[r2SCAN] Mg0.233Zn0.767SiAs2 (I-42d), random-alloy phase: mean nearest neighbour distances (Mg–As) = 2.57 Å, mean nearest neighbour distances (Zn–As) = 2.46 Å
[r2SCAN] In1.5Gd0.5O3 (Ia-3), random alloy: mean nearest neighbour distances (In–O) = 2.20 Å, mean nearest neighbour distances (Gd–O) = 2.30 Å
[r²SCAN+U] Ca(V0.875Sc0.125)2O4 (P2_1/c), random-alloy phase: mean nearest neighbour distances (V–O) = 2.04 Å, mean nearest neighbour distances (Sc–O) = 2.10 Å
[r²SCAN+U] (Fe0.875In0.125)2O3 (R-3c), random-alloy phase: mean nearest neighbour distances (Fe–O) = 2.04 Å, mean nearest neighbour distances (In–O) = 2.15 Å
[r2SCAN] Nb0.75Mn0.25B2 (P6/mmm), random-alloy phase: mean nearest neighbour distances (Nb–B) = 2.44 Å, mean nearest neighbour distances (Mn–B) = 2.42 Å
[r²SCAN+rVV10] MgZnSe (Mg fraction 0.489) (F-43m), random-alloy phase: mean nearest neighbour distances (Mg–Se) = 2.55 Å, mean nearest neighbour distances (Zn–Se) = 2.46 Å
[r2SCAN] (Ag0.875Cu0.125)2ZnSiS4 (Pc), random-alloy phase: mean nearest neighbour distances (Ag–S) = 2.55 Å, mean nearest neighbour distances (Cu–S) = 2.35 Å
[r2SCAN] Au0.746Pt0.254 (Fm-3m), random alloy: mean nearest neighbour distances (Au–Au) = 2.89 Å, mean nearest neighbour distances (Au–Pt) = 2.87 Å, mean nearest neighbour distances (Pt–Pt) = 2.85 Å
[r2SCAN] Y0.5La0.5OF (P4/nmm), random-alloy phase: mean nearest neighbour distances (Y–O) = 2.26 Å, mean nearest neighbour distances (Y–F) = 2.53 Å, mean nearest neighbour distances (La–O) = 2.37 Å, mean nearest neighbour distances (La–F) = 2.60 Å
[r2SCAN] B0.923Al0.077As (F-43m), random-alloy phase: mean nearest neighbour distances (B–As) = 2.09 Å, mean nearest neighbour distances (Al–As) = 2.33 Å
[r²SCAN+rVV10] Cu2Cd0.7Zn0.3GeTe4 (I-42m), random-alloy phase: mean nearest neighbour distances (Cd–Te) = 2.82 Å, mean nearest neighbour distances (Zn–Te) = 2.66 Å
[r2SCAN] LaY0.125In0.875O3 (Pnma), random-alloy phase: mean nearest neighbour distances (Y–O) = 2.23 Å, mean nearest neighbour distances (In–O) = 2.18 Å
[r2SCAN] Sn0.738Si0.262O2 (P42/mnm), random alloy: mean nearest neighbour distances (Sn–O) = 2.05 Å, mean nearest neighbour distances (Si–O) = 1.84 Å
[r2SCAN] Ga0.1In0.9TaO4 (P2/c), random-alloy phase: mean nearest neighbour distances (Ga–O) = 2.03 Å, mean nearest neighbour distances (In–O) = 2.17 Å
[r2SCAN] Ni0.254Ir0.746 (Fm-3m), random-alloy phase: mean nearest neighbour distances (Ni–Ni) = 2.65 Å, mean nearest neighbour distances (Ni–Ir) = 2.66 Å, mean nearest neighbour distances (Ir–Ir) = 2.68 Å
[r2SCAN] Sn0.967C0.033 (Fd-3m), random-alloy phase: mean nearest neighbour distances (Sn–Sn) = 2.84 Å, mean nearest neighbour distances (Sn–C) = 2.31 Å
[r2SCAN] (Sc0.35In0.65)2Si2O7 (C2/m), random-alloy phase: mean nearest neighbour distances (Sc–O) = 2.13 Å, mean nearest neighbour distances (In–O) = 2.18 Å
[r2SCAN] TiNbGaC (P6_3/mmc), random-alloy phase: mean nearest neighbour distances (Ti–C) = 2.13 Å, mean nearest neighbour distances (Nb–C) = 2.17 Å
[r²SCAN+U] Sr0.625Ca0.375V3O7 (Pnma), random-alloy phase: mean nearest neighbour distances (Sr–O) = 2.55 Å, mean nearest neighbour distances (Ca–O) = 2.45 Å
[r2SCAN] Gd0.625Bi0.375VO4 (I4_1/amd), random-alloy phase: mean nearest neighbour distances (Gd–O) = 2.41 Å, mean nearest neighbour distances (Bi–O) = 2.44 Å
[r²SCAN+U] GdV0.75Ti0.25O3 (Pnma), random-alloy phase: mean nearest neighbour distances (V–O) = 2.04 Å, mean nearest neighbour distances (Ti–O) = 1.97 Å
[r2SCAN] Ru0.5Fe0.5Si (Pm-3m), random-alloy phase: mean nearest neighbour distances (Ru–Si) = 2.48 Å, mean nearest neighbour distances (Fe–Si) = 2.43 Å
[r2SCAN] SrW0.35Mo0.65O4 (I4_1/a), random-alloy phase: mean nearest neighbour distances (W–O) = 1.79 Å, mean nearest neighbour distances (Mo–O) = 1.77 Å
[r2SCAN] Cu2Cd0.75Mn0.25GeS4 (Pmn2_1), random-alloy phase: mean nearest neighbour distances (Cd–S) = 2.54 Å, mean nearest neighbour distances (Mn–S) = 2.44 Å